Si(100)-(2×1), with one H on each dimer atom, etch step (*Si)2(*SiH)Si(CH3) + H2O(g) → (*Si)2Si(CH3)(OH) + *SiH2 (H2O breaking the Si-Si dimer bond), 1.18 nm² cell by HSE06-D3(BJ)//r²SCAN+rVV10 (remark: r2SCAN+rVV10 missed its lab check on barriers) → energy barrier from the adsorbed reactants to the transition state 1.57 eV, ETS (relative to separated reactants) 1.38 eV, activation energy of the reverse reaction 1.96 eV, overall reaction barrier, taken as the greatest climb from any state to one after it 1.57 eV
(101) surface of α-cristobalite SiO2 with a single-silanol density of 4.9 nm⁻², etch step (*O)3SiF + HBr(g) → (*O)2SiBrF + *OH (HBr breaking the Si-O back bond), 1.63 nm² cell by HSE06-D3(BJ)//r²SCAN+rVV10 with a ωB97M-V cluster correction (remark: r2SCAN+rVV10 missed its lab check on barriers) → energy barrier from the adsorbed reactants to the transition state 1.45 eV, ETS (relative to separated reactants) 1.10 eV, activation energy of the reverse reaction 0.22 eV